| compound | system | theory | remark | initial-state O 1s binding energy relative to the average for oxygen in the defect-free film [eV] | ΔEB(O 1s, initial state) with respect to the same site in the defect-free cell [eV] |
|---|---|---|---|---|---|
| amorphous Ga-Zn oxide (Ga:Zn = 5:1) | O atom (bonded to 2 Ga and 1 Zn; 3.22 Å from the defect) at interstitial H (charge +1; as a hydroxyl; nearest metals Ga at 2.3 Å, Ga at 2.8 Å, Ga at 2.9 Å, Zn at 2.9 Å and Ga at 3.1 Å) | r2SCAN | not checked against measurements; a learned potential made the glass; without the cell's charged background, about 0.2 eV higher per unit of positive charge; with the core hole its sign may differ | -0.34 | -0.33 |
| amorphous indium gallium oxide with an atomic In:Ga ratio of 1:5 | O atom (bonded to 3 Ga; 2.77 Å from the defect) (the lower in shift of 2 such) at an O vacancy with one H 2.9 Å away (charge -1; as H on metal; the missing O was bonded to 4 Ga; the metals nearest to the vacant site are Ga at 1.4 Å, Ga at 1.5 Å, Ga at 2.4 Å, Ga at 3.5 Å and Ga at 3.8 Å) | r2SCAN | not checked against measurements; a learned potential made the glass; metals trap two of the electrons, and in HSE06 such forms are almost never as stable as charge +1; without the cell's charged background, about 0.2 eV higher per unit of positive charge; with the core hole its sign may differ | 0.26 | 0.39 |
| amorphous multicomponent oxide with In, Ga and Zn cations in a mole ratio of 1:4:1 | O atom (bonded to 3 Ga and 1 Zn; 3.94 Å from the defect) at interstitial H (charge -1; as a hydroxyl; nearest metals Ga at 2.3 Å, Ga at 2.5 Å, Ga at 2.5 Å, Ga at 2.9 Å and In at 3.3 Å) | r2SCAN | not checked against measurements; a learned potential made the glass; metals trap two of the electrons, and in HSE06 such forms are almost never as stable as charge +1; includes a lasting rearrangement of the glass; without the cell's charged background, about 0.2 eV higher per unit of positive charge; with the core hole its sign may differ | 0.36 | -0.03 |
| amorphous In-Ga oxide (In:Ga = 1:2) | O atom (bonded to 2 In and 1 Ga; to 3 In and 1 Ga without the defect; 2.79 Å from the defect) at an O vacancy (charge +2; the missing O was bonded to 2 In and 1 Ga; nearest metals In at 2.1 Å, Ga at 2.2 Å, In at 2.5 Å, In at 2.9 Å and In at 3.1 Å) | r2SCAN | not checked against measurements; a learned potential made the glass; includes a lasting rearrangement of the glass; without the cell's charged background, about 0.2 eV higher per unit of positive charge; with the core hole its sign may differ | 0.04 | -0.15 |
| amorphous gallium zinc oxide with an atomic Ga:Zn ratio of 1:5 | O atom (bonded to 1 Ga and 2 Zn; 1.83 Å from the defect) at interstitial H (charge +1; as a hydroxyl; nearest metals Zn at 2.4 Å, Ga at 2.5 Å, Zn at 2.6 Å, Ga at 2.6 Å and Zn at 2.8 Å) | r2SCAN | not checked against measurements; a learned potential made the glass; without the cell's charged background, about 0.2 eV higher per unit of positive charge; with the core hole its sign may differ | 0.20 | 0.42 |
| amorphous gallium zinc oxide with an atomic Ga:Zn ratio of 1:1 | O atom (bonded to 4 Zn; 3.91 Å from the defect) at interstitial H (charge -1; as H on metal; nearest metals Ga at 1.5 Å, Zn at 2.8 Å, Zn at 2.9 Å, Ga at 3.1 Å and Ga at 3.2 Å) | r2SCAN | not checked against measurements; a learned potential made the glass; usually not the lowest form at this charge; without the cell's charged background, about 0.2 eV higher per unit of positive charge; with the core hole its sign may differ | -0.07 | -0.51 |
| amorphous indium zinc oxide with an atomic In:Zn ratio of 1:2 | O atom (bonded to 2 In and 2 Zn; 3.19 Å from the defect) at interstitial H (charge -1; as H on metal; nearest metals Zn at 1.7 Å, Zn at 1.8 Å, In at 2.9 Å, Zn at 3.0 Å and Zn at 3.2 Å) | r2SCAN | not checked against measurements; a learned potential made the glass; usually not the lowest form at this charge; without the cell's charged background, about 0.2 eV higher per unit of positive charge; with the core hole its sign may differ | -0.13 | -0.10 |
| amorphous Ga-Zn oxide (Ga:Zn = 2:1) | O atom (bonded to 2 Ga and 1 Zn; 2.95 Å from the defect) at an O vacancy (charge 0; the missing O was bonded to 2 Ga and 1 Zn; nearest metals Ga at 1.5 Å, Ga at 1.6 Å, Zn at 3.3 Å, Ga at 3.3 Å and Ga at 3.5 Å) | r2SCAN | not checked against measurements; a learned potential made the glass; with the core hole its sign may differ | -0.48 | -0.31 |
| amorphous multicomponent oxide with In, Ga and Zn cations in a mole ratio of 3:1:1 | O atom (bonded to 2 In and 2 Zn; 3.20 Å from the defect) at interstitial H (charge -1; as a hydroxyl; nearest metals Zn at 2.5 Å, In at 2.6 Å, In at 2.6 Å, Ga at 2.6 Å and In at 2.9 Å) | r2SCAN | not checked against measurements; a learned potential made the glass; metals trap two of the electrons, and in HSE06 such forms are almost never as stable as charge +1; includes a lasting rearrangement of the glass; without the cell's charged background, about 0.2 eV higher per unit of positive charge; with the core hole its sign may differ | 0.17 | 0.11 |
| amorphous indium zinc oxide with an atomic In:Zn ratio of 1:1 | O atom (bonded to 1 In and 2 Zn; 3.07 Å from the defect) at an O vacancy holding one H (charge -1; as H on metal; the missing O was bonded to 1 In and 2 Zn; nearest metals Zn at 1.7 Å, In at 1.9 Å, Zn at 2.0 Å, Zn at 3.1 Å and Zn at 3.4 Å) | r2SCAN | not checked against measurements; a learned potential made the glass; it may ionize in a larger cell; metals trap two of the electrons, and in HSE06 such forms are almost never as stable as charge +1; without the cell's charged background, about 0.2 eV higher per unit of positive charge; with the core hole its sign may differ | 0.04 | 0.08 |
| amorphous indium zinc oxide with an atomic In:Zn ratio of 2:1 | O atom (bonded to 1 In and 3 Zn; 3.65 Å from the defect) at two interstitial H from a split H2 (charge 0; as one H on metal and a hydroxyl; the metals nearest to either H are Zn at 1.8 Å, In at 2.0 Å, Zn at 2.5 Å, In at 2.6 Å and In at 2.6 Å) | r2SCAN | not checked against measurements; a learned potential made the glass; with the core hole its sign may differ | 0.29 | 0.13 |
| amorphous indium gallium oxide with an atomic In:Ga ratio of 1:1 | O atom (bonded to 1 In and 2 Ga; 2.77 Å from the defect) at an O vacancy holding one H (charge -1; as H on metal; the missing O was bonded to 1 In and 2 Ga; nearest metals Ga at 2.0 Å, Ga at 2.2 Å, In at 2.3 Å, In at 2.8 Å and In at 3.5 Å) | r2SCAN | not checked against measurements; a learned potential made the glass; metals trap two of the electrons, and in HSE06 such forms are almost never as stable as charge +1; includes a lasting rearrangement of the glass; without the cell's charged background, about 0.2 eV higher per unit of positive charge; with the core hole its sign may differ | -0.20 | 0.23 |
| amorphous In-Ga oxide (In:Ga = 2:1) | O atom (bonded to 2 In and 1 Ga; 2.84 Å from the defect) at interstitial H (charge +1; as a hydroxyl; nearest metals In at 2.3 Å, Ga at 2.4 Å, Ga at 2.7 Å, In at 3.0 Å and In at 3.2 Å) | r2SCAN | not checked against measurements; a learned potential made the glass; without the cell's charged background, about 0.2 eV higher per unit of positive charge; with the core hole its sign may differ | -0.61 | -0.01 |
| amorphous multicomponent oxide with In, Ga and Zn cations in a mole ratio of 10:1:1 | O atom (bonded to 3 In; 2.70 Å from the defect) (the lower in shift of 2 such) at an O vacancy with one H 2.1 Å away (charge -1; as H on metal; the missing O was bonded to 3 In and 1 Zn; the metals nearest to the vacant site are In at 1.6 Å, In at 1.8 Å, Zn at 2.4 Å, In at 2.8 Å and In at 3.5 Å) | r2SCAN | not checked against measurements; a learned potential made the glass; it may ionize in a larger cell; metals trap two of the electrons, and in HSE06 such forms are almost never as stable as charge +1; without the cell's charged background, about 0.2 eV higher per unit of positive charge; with the core hole its sign may differ | -0.45 | -0.22 |
| amorphous form of Ga2O3 | O atom (bonded to 3 Ga; 3.23 Å from the defect) at interstitial H (charge -1; as H on metal; nearest metals Ga at 1.6 Å, Ga at 1.8 Å, Ga at 3.3 Å, Ga at 3.3 Å and Ga at 3.4 Å) | r2SCAN | not checked against measurements; a learned potential made the glass; usually not the lowest form at this charge; without the cell's charged background, about 0.2 eV higher per unit of positive charge; with the core hole its sign may differ | -0.48 | 0.01 |
| amorphous multicomponent oxide with In, Ga and Zn cations in a mole ratio of 1:3:2 | O atom (bonded to 1 In, 1 Ga and 2 Zn; 3.32 Å from the defect) at an O vacancy holding one H (charge +1; as H on metal; the missing O was bonded to 2 Ga and 1 Zn; nearest metals Ga at 1.8 Å, Ga at 1.9 Å, Zn at 2.2 Å, Ga at 2.9 Å and Zn at 3.4 Å) | r2SCAN | not checked against measurements; a learned potential made the glass; without the cell's charged background, about 0.2 eV higher per unit of positive charge; with the core hole its sign may differ | 0.25 | 0.10 |
| amorphous In-Ga-Zn oxide (In:Ga:Zn = 3:2:1) | O atom (bonded to 2 In, 1 Ga and 1 Zn; 2.48 Å from the defect) at an O vacancy with one H 2.3 Å away (charge -1; as H on metal; the missing O was bonded to 2 In and 2 Ga; the metals nearest to the vacant site are In at 1.8 Å, Ga at 2.2 Å, In at 2.4 Å, Ga at 2.4 Å and In at 2.8 Å) | r2SCAN | not checked against measurements; a learned potential made the glass; metals trap two of the electrons, and in HSE06 such forms are almost never as stable as charge +1; without the cell's charged background, about 0.2 eV higher per unit of positive charge; with the core hole its sign may differ | 0.45 | 0.18 |
| amorphous multicomponent oxide with In, Ga and Zn cations in a mole ratio of 1:1:2 | O atom (neighbours Ga at 1.91 Å (which has 4 O), Ga at 1.98 Å (4 O), In at 2.19 Å (5 O), In at 2.26 Å (6 O); 2.0 Å from the defect) at an O vacancy (charge +2; the missing O was bonded to 1 In and 2 Ga; nearest metals Ga at 1.8 Å, In at 2.4 Å, Ga at 2.7 Å, Ga at 3.2 Å and In at 3.6 Å) | r2SCAN | not checked against measurements; a learned potential made the glass; without the cell's charged background, about 0.2 eV higher per unit of positive charge; with the core hole its sign may differ | 0.90 | 0.92 |
| amorphous multicomponent oxide with In, Ga and Zn cations in a mole ratio of 2:1:2 | O atom (bonded to 2 In and 1 Zn; 3.45 Å from the defect) at an O vacancy (charge 0; the missing O was bonded to 1 In, 1 Ga and 1 Zn; nearest metals Ga at 1.6 Å, In at 1.6 Å, Zn at 2.0 Å, In at 3.3 Å and Zn at 3.4 Å) | r2SCAN | not checked against measurements; a learned potential made the glass; with the core hole its sign may differ | -0.66 | -0.02 |
| amorphous indium gallium oxide with an atomic In:Ga ratio of 3:1 | O atom (bonded to 3 In; 1.49 Å from the defect) at interstitial H (charge +1; as a hydroxyl; nearest metals In at 2.4 Å, In at 2.4 Å, In at 2.8 Å, In at 2.9 Å and In at 2.9 Å) | r2SCAN | not checked against measurements; a learned potential made the glass; without the cell's charged background, about 0.2 eV higher per unit of positive charge; with the core hole its sign may differ | 0.16 | 0.57 |
| amorphous multicomponent oxide with In, Ga and Zn cations in a mole ratio of 4:1:1 | O atom (bonded to 1 In, 1 Ga and 1 Zn; 3.44 Å from the defect) at interstitial H (charge -1; as a hydroxyl; nearest metals Zn at 2.4 Å, In at 2.7 Å, In at 3.1 Å, Ga at 3.1 Å and Ga at 3.2 Å) | r2SCAN | not checked against measurements; a learned potential made the glass; it may ionize in a larger cell; metals trap two of the electrons, and in HSE06 such forms are almost never as stable as charge +1; includes a lasting rearrangement of the glass; without the cell's charged background, about 0.2 eV higher per unit of positive charge; with the core hole its sign may differ | 0.50 | 0.21 |
| amorphous In-Ga-Zn oxide (In:Ga:Zn = 2:3:1) | O atom (bonded to 2 Ga and 1 Zn; 2.81 Å from the defect) at an O vacancy holding two H (charge 0; as two H on metals; the missing O was bonded to 1 In and 2 Ga; nearest metals Ga at 2.0 Å, In at 2.1 Å, Ga at 2.5 Å, In at 3.0 Å and Ga at 3.4 Å) | r2SCAN | not checked against measurements; a learned potential made the glass; with the core hole its sign may differ | 0.14 | 0.11 |
| amorphous gallium zinc oxide with an atomic Ga:Zn ratio of 1:2 | O atom (bonded to 2 Ga and 1 Zn; to 3 Ga and 1 Zn without the defect; 3.45 Å from the defect) at an O vacancy (charge +2; the missing O was bonded to 1 Ga and 2 Zn; nearest metals Zn at 1.9 Å, Ga at 2.2 Å, Zn at 2.6 Å, Ga at 3.2 Å and Ga at 3.9 Å) | r2SCAN | not checked against measurements; a learned potential made the glass; includes a lasting rearrangement of the glass; without the cell's charged background, about 0.2 eV higher per unit of positive charge; with the core hole its sign may differ | -0.50 | -0.84 |
| amorphous indium zinc oxide with an atomic In:Zn ratio of 1:3 | O atom (bonded to 1 In and 3 Zn; 2.48 Å from the defect) at interstitial H (charge -1; as H on metal; nearest metals Zn at 1.6 Å, Zn at 1.7 Å, Zn at 2.7 Å, In at 2.9 Å and Zn at 3.2 Å) | r2SCAN | not checked against measurements; a learned potential made the glass; usually not the lowest form at this charge; includes a lasting rearrangement of the glass; without the cell's charged background, about 0.2 eV higher per unit of positive charge; with the core hole its sign may differ | -0.30 | -0.31 |